DFT results

Within DFT (r2SCAN), a (10-2)-oriented surface of TaSb3O8 (space group Pc, #7) is found to have a surface energy γ of 0.9 J/m2. Ca3V4O13 (space group C2/c, #15) was studied in DFT (r2SCAN), where its Wulff shape elongation equals 1.28, its Wulff shape flatness equals 1.17, its relative area of the most exposed facet family in the Wulff construction equals 64 %, its mean specific surface energy of the Wulff polyhedron equals 0.40 J/m2 and its nanoparticle formation energy (size 5 nm) equals -2.841 eV/atom. Ta2TeS3 (space group P3m1, #156) was studied in DFT (r2SCAN), where its K0 equals 36 GPa. Sc2Ti2O7 (space group Fd-3m, #227) was studied in r2SCAN+rVV10, where its energy separation to the next conduction band at the CBM equals 0.37 eV, its minimum VB1–VB2 splitting over states near the VBM equals 0.00 eV, its smallest principal effective mass of holes equals 1.15 m0, its hole effective mass in the heaviest direction equals 1.15 m0, its abs(Ev↑ − Ev↓) equals 0.00 eV and its energy separation to the next band at the valence band maximum equals 0.00 eV. Sr5Tl3 (space group I4/mcm) was studied in r2SCAN+rVV10, where its V/N equals 38 A^3/atom. CsCl-type ZrPd was studied in DFT (r2SCAN), where its V/N equals 19 A^3/atom. Sr2Ga3 (space group Cmcm, #63) was studied in DFT (r2SCAN), where its surface energy of the most stable facet and termination equals 0.40 J/m2 and its electron work function for the energetically most favorable surface orientation and termination equals 2.53 eV. Li4Mn3Ti2O10 (space group P-1, #2) was studied in r2SCAN+U, where its shear modulus equals 54 GPa and its Young's modulus E equals 132 GPa.